Calculated properties

Rb₂MgVF₆ (No. 225) / hybrid DFT (HSE06) / calculated electronic band gap: 4.3 eV